First-principles data

NbNi3 in R-3m, (0001)-oriented surface, 6.4 Å thick layer / HSE06 / calculated energy band gap: 0.0 eV
GdNiO3 in R-3c / r2SCAN / B_0: 201 GPa
BaCuSn in C2/m / optPBE-vdW / density of electronic states g(E) within roughly 0.2 eV on either side of the Fermi level: 0.635 states/eV per atom
CoPt4Pd in P4/mmm, (110)-oriented surface, 7.7 Å thick layer / PBEsol / WF: 5.5 eV
Mg2SnSiAs4 in I-4, substitutional Ca on the Mg site (Ca_{Mg}) (site 2 of 2), substituted fraction x = 1/10 / r2SCAN+D3(BJ)-ATM / energy of substitution: -0.6 eV
Ti3Mo3Ge2Si in P31m, neutral Mo-site vacancy (V_{Mo}), supercell of 27 atoms / OFR2 / density of electronic states g(E) within roughly 0.4 eV on either side of the Fermi level: 0.715 states/eV per atom
EuHBr in P4/nmm, (100)-oriented surface, 8.1 Å thick layer / HISS / electron affinity (EA): 1.4 eV
AcScO3 in Imma, substitutional Zr on the Ac site (Zr_{Ac}), substituted fraction x = 1/8 / LDA / net spin magnetic moment per cell: 0.995 Bohr magnetons
La3Ag2Al7 in R-3m, substitutional Cu on the Ag site (Cu_{Ag}), substituted fraction x = 1/8 / HSE06 / energy of substitution: 0.0 eV
Nb5Pd2 in I4/mmm, (100)-oriented surface, 4.9 Å thick layer / r2SCAN+SOC / density of electronic states g(E) within roughly 0.2 eV on either side of the Fermi level: 0.832 states/eV per atom
BaLaFeNbO6 in I-4, substitutional N on the O site (N_{O}) (6-fold site), substituted fraction x = 1/24 / PBEsol / energy of substitution: 3.0 eV
Sb8Te3 in C2/m, neutral N interstitial, 33-atom cell / r2SCAN+D4 / density of electronic states g(E) within roughly 0.4 eV on either side of the Fermi level: 0.212 states/eV per atom
Co5Pt7 in Cm, substitutional Fe on the Co site (Fe_{Co}) (site 4 of 5), substituted fraction x = 1/15 / r2SCAN+rVV10 (remark: doubtful: it includes the strain energy of another functional's geometry) / energy of substitution: -0.3 eV
chalcopyrite CuAlSe2 in I-42d / evGW0@PBEsol / calculated maximum gap around the Fermi energy: 1.865 eV / calculated highest occupied to lowest unoccupied eigenvalue gap: 1.865 eV; vs measured: band gap 2.7 eV (chalcopyrite, direct)
MgGa2GeN4 in Pmm2 / HSE06 / E_onset (α = 10 μm⁻¹): 4.722 eV / R(589 nm): 14.08 % / optical constant n at 589 nm: 2.201 / 589 nm extinction coefficient: 0.000 / optical constant n at 193 nm: 2.669 / 193 nm extinction coefficient: 0.505
Hg4Mg6S2TeSe7 in Pm / PBEsol / alloy formation enthalpy from the R3m parent compounds Hg2Mg3SSe4 and Hg2Mg3STe4: -16.66 meV per atom
CsAlTe2 in C2/c, (001)-oriented surface, 11.9 Å thick layer / HSE06 / calculated energy band gap: 3.1 eV
SrCaAg2 in P4/mmm, (110)-oriented surface, 5.3 Å thick layer / r2SCAN+D3(BJ)-ATM / density of electronic states g(E) within roughly 0.2 eV on either side of the Fermi level: 0.813 states/eV per atom
RhPdBi4 in P4/mmm, (101)-oriented surface, 7.7 Å thick layer / PBEsol / calculated energy band gap: 0.0 eV
SrPd2InSi in P4/nmm, neutral Sr-site vacancy (V_{Sr}), supercell of 30 atoms / rev-vdW-DF2 / density of electronic states g(E) within roughly 0.4 eV on either side of the Fermi level: 0.514 states/eV per atom
Zn3PbSe4 in Pm-3m / MACE-MPA-0 (machine-learned potential) / average volume per atom: 22 Å³ per atom
MgY2ZrO6 in P2_1/c, neutral Mg-site vacancy (V_{Mg}), supercell of 40 atoms / r2SCAN+rVV10 / net spin magnetic moment per cell: 2 Bohr magnetons / maximum local spin moment: 0.326 Bohr magnetons
Ca3PdAg2 in P4/mmm / LDA / density of electronic states g(E) within roughly 0.4 eV on either side of the Fermi level: 0.555 states/eV per atom
Co21Ga2B6 in Fm-3m, substitutional P on the B site (P_{B}), substituted fraction x = 1/6 / HSE06 (remark: doubtful: it includes the strain energy of another functional's geometry) / energy of substitution: -1.2 eV
Hf3Sb in I-4, (100)-oriented surface, 11.1 Å thick layer / HSE06 / density of electronic states g(E) within roughly 0.2 eV on either side of the Fermi level: 0.415 states/eV per atom
FeIr2Rh in I-4m2, (100)-oriented surface, 3.8 Å thick layer / PBEsol / density of electronic states g(E) within roughly 0.2 eV on either side of the Fermi level: 1.307 states/eV per atom / DOS spin polarization near E_F: 7.63 % / maximum local spin moment: 3.000 Bohr magnetons
BaAlSnH in P3m1 / HSE06 / unit-cell parameter a: 4.587 Å / unit-cell parameter c: 5.335 Å / crystal density: 4.852 g/cm3 / average distance from each atom to its closest neighbor: 2.218 Å / average Al nearest-neighbor distance: 1.723 Å
MgPb3S4 in R-3m, (10-10) surface, 5.8 Å film / HSE06 / calculated lowest direct bandgap: 1.300 eV
ZnWN2 in P6_3/mmc, (11-20)-oriented surface, 7.2 Å thick layer / mBEEF / calculated lowest direct bandgap: 0.335 eV
ZrPd6Au2 in C2/m / r2SCAN / unit-cell parameter a: 8.889 Å / b-axis lattice constant: 4.067 Å / unit-cell parameter c: 8.378 Å / crystal density: 12.96 g/cm3 / average distance from each atom to its closest neighbor: 2.760 Å / β (conventional cell): 108.0 deg
RhSbS3 in P2_1/m, two-dimensional (2D) nanosheet, 3-layer / rVV10 / ionization energy: 5.2 eV
Ga2S3 in I4_1md, substitutional Zn on the Ga site (Zn_{Ga}), substituted fraction x = 1/16 / TM (remark: doubtful: it includes the strain energy of another functional's geometry) / energy of substitution: 1.5 eV